- SnLiRb$_2$As$_2$ (Ibam): r2SCAN+rVV10 average volume per atom 29.6 Å³/atom